Computed values

aqueous [TiO(H2PO4)2(H2O)3], octahedral, singlet, ligand bound by 2 phosphoryl O, protonated at phosphoryl O ×4; ligand, in any protonation state: phosphate by B3LYP-D4/C-PCM with 12 explicit outer waters -> mean bond length from Ti to the ligand's phosphoryl O 1.973 Å, mean bond length from Ti to oxo 1.655 Å, mean bond length from Ti to water 2.157 Å, number of hydrogen bonds donated to the outer waters 8, number of hydrogen bonds accepted from the outer waters 6